Calculated properties

When interstitial O in amorphous In-Ga oxide (In:Ga = 2:1) (charge 0, as a peroxide ion, with O bonded to Ga at 1.88 Å, In at 2.39 Å, and O bonded to Ga at 1.90 Å, In at 2.23 Å) is calculated with r2SCAN meta-GGA (remark: a learned potential made the glass), the bond distance R_O–O is 1.488 Å, the harmonic wavenumber of the highest localised defect vibration (host immobilised) is 884 1/cm and the Bader charge averaged over those O atoms is -0.72 e.
We ran r2SCAN meta-GGA on an In atom (bonded to 5 O; to 6 O without the defect; 2.52 Å from the defect) at interstitial H (charge -1; as a hydroxyl; nearest metals Ga at 2.4 Å, Ga at 2.4 Å, In at 2.5 Å, In at 2.6 Å and Ga at 3.0 Å) in non-crystalline In-Ga oxide of metal composition In:Ga = 1:5 (remark: such values missed their lab check, which had only other elements; a learned potential made the glass; metals trap two of the electrons, and in HSE06 such forms are almost never as stable as charge +1) and found that its indium-115 quadrupolar coupling C_Q is -263 MHz and its asymmetry η_Q of the quadrupole coupling tensor is 0.53.
We ran rev-vdW-DF2//r²SCAN+rVV10 on tBuNH2 adsorbed on α-cristobalite SiO2(101) with 2.4 OSiMe3 and 2.4 OH per nm² (coverage 0.61 per nm², intact) (remark: not checked against measurements; distant slab atoms move, so it may depend on the cell's size; one of several forms of this termination) and found that its energy of adsorption, negative when adsorption is favorable is -0.62 eV.
We ran transition-state theory on ωB97M-V//PBE0-D3(BJ) with Lindemann falloff on the gas-phase reaction Al(C2H5)2I → AlH(C2H5)I + C2H4 (remark: this method missed its lab check on main-group rates) and found that its log10(k/s⁻¹) at 300 °C and 100 Pa N2 is 0.1.